{"compound": "tetragonal TiMo3Co8", "space_group": "P-4m2", "system": "biaxially strained by +2% in the (001) plane, cell otherwise fixed", "method": "EAM (force field)", "strain-induced change in total energy [meV/atom]": 11.88, "average in-plane normal stress (+ tensile, − compressive) [GPa]": 7.018}
{"compound": "CdF2", "system": "two-dimensional crystal, in-plane ε_xx = ε_yy = +2%", "method": "PET-OMat-S (machine-learned potential)", "strain-induced change in total energy [meV/atom]": 5.080, "mean in-plane stress (σ_xx + σ_yy)/2 (negative in compression) [N/m]": 1.090}